| compound | symmetry | functional | reflectance dip wavelength [nm] | dip reflectance [%] |
|---|---|---|---|---|
| ZrSrSb2 | R3m | r2SCAN+rVV10 | 620 | 31 |
| PtYLiGe2 | I-4m2 | DFT (r2SCAN) | 630 | 42 |
| In4AuPdSr2 | Amm2 | DFT (r2SCAN) | 660 | 51 |
| SrAg2Cs3Br9 | P-3m1 | r2SCAN+rVV10 | 530 | 0.0 |
| InNbTi | C2/m | DFT (r2SCAN) | 400 | 50 |
| CuTiSc | P4/nmm | DFT (r2SCAN) | 730 | 59 |
| SrY5Te6 | C2/m | r2SCAN+rVV10 | 500 | 9 |
| BaTiPt | P4/nmm | DFT (r2SCAN) | 400 | 34 |
| Ag5TeS6 | C2/m | DFT (r2SCAN) | 720 | 32 |
| La2Rh4Ge3P | P-4m2 | DFT (r2SCAN) | 600 | 42 |
| CuPtSrGe2 | I-4m2 | DFT (r2SCAN) | 540 | 30 |
| La3Ba2Si7 | P-62m | DFT (r2SCAN) | 440 | 41 |
| TaNbNiRh | P4mm | DFT (r2SCAN) | 610 | 56 |
| CuV2Ti | P4mm | DFT (r2SCAN) | 400 | 49 |
| Y3Au4Al4 | Immm | DFT (r2SCAN) | 460 | 33 |
| Al4GaNi2 | R-3m | DFT (r2SCAN) | 460 | 43 |